LAK gives Mg2Cd2HgSeTe4 [Cm] (remark: doubtful: it includes the strain energy of another functional's geometry) a mixing enthalpy with respect to Imm2 Cd4HgSeTe4 and Imm2 Mg4HgSeTe4 of 0.945 meV per atom.